## Ti₆In₂N (Fm3̄m)
HSE06 hybrid DFT results
density of states within about 0.2 eV of the Fermi level: 1.026 states/eV per atom

## Co₂Pd (P6̄2m)
HSEsol results
remark: doubtful: the cells may be in different spin or electronic states, so their differences needn't come from the stated change
density of states within about 0.2 eV of the Fermi level: 0.365 states/eV per atom
spin polarisation near the Fermi level: -40.44 %
largest spin moment on one atom: 2.177 μB

## ScTa4Fe5 (P4/mmm), (110) surface, 8.6 Å film
DFT (PBEsol) results
density of states within about 0.2 eV of the Fermi level: 0.727 states/eV per atom
spin polarisation near the Fermi level: 11.97 %
largest spin moment on one atom: 0.513 μB

## SrAu₂Al₂ (I4/mmm), (100)-oriented surface, 8.6 Å slab
rev-vdW-DF2 results
density of states within about 0.2 eV of the Fermi level: 0.602 states/eV per atom

## Ca₂Mg₅Y (I4/mmm), (100)-oriented surface, 10.7 Å slab
HSE06 hybrid DFT results
density of states within about 0.2 eV of the Fermi level: 0.573 states/eV per atom

## ThPt₂ (I4/mmm)
DFT (PBEsol) results
density of states within about 0.2 eV of the Fermi level: 0.319 states/eV per atom

## Co₇Ga₃ (C2/m)
DFT (PBEsol) results
density of states within about 0.2 eV of the Fermi level: 0.993 states/eV per atom
spin polarisation near the Fermi level: -47.22 %
largest spin moment on one atom: 1.670 μB

## NbPd₄ (I4/m)
r2SCAN+rVV10 results
density of states within about 0.2 eV of the Fermi level: 0.706 states/eV per atom

## Ag2In (Pnma), (010) surface, 6.3 Å film
DFT-LDA results
remark: doubtful
density of states within about 0.2 eV of the Fermi level: 0.371 states/eV per atom

## Mg₈AuAl₂ (Immm), (001)-oriented surface, 21.4 Å slab
DFT (PBEsol) results
density of states within about 0.2 eV of the Fermi level: 0.385 states/eV per atom

## Rb₂WBr₆ (Fm3̄m), (111)-oriented surface, 17.9 Å slab
MS-PBEl results
density of states within about 0.2 eV of the Fermi level: 1.313 states/eV per atom

## La2YNi (P4mm)
r2SCAN meta-GGA results
density of states within about 0.2 eV of the Fermi level: 1.225 states/eV per atom
mean Fermi velocity: 3.290 10⁵ m/s